First-principles data

wurtzite AlN [P6₃mc, no. 186], Ca on the Al site adjacent to Ga on the Al site (Ca_Al–Ga_Al), charge 0, spin 1/2, about C1 symmetry, nucleus: Al with 4 N at 1.86 to 1.90 Å, 1.9 Å from the atom with the most spin by HSE06 hybrid DFT (remark: the isotropic part lacks core polarization) => a_iso(²⁷Al) -27.5 MHz, ²⁷Al anisotropic hyperfine constant b (A∥ = a + 2b) 0.84 MHz
α-Al₂O₃ [R3̄c, no. 167], C on the O site adjacent to La on the Al site (C_O–La_Al), charge +1, spin 1/2, about C1 symmetry, nucleus: Al with 6 O at 1.83 to 2.03 Å, 2.53 Å from the atom with the most spin by DD-PBE0 on HSE06 geometries (remark: this charge is never the stable one; the isotropic part lacks core polarization) => a_iso(²⁷Al) 16.4 MHz, ²⁷Al anisotropic hyperfine constant b (A∥ = a + 2b) 1.38 MHz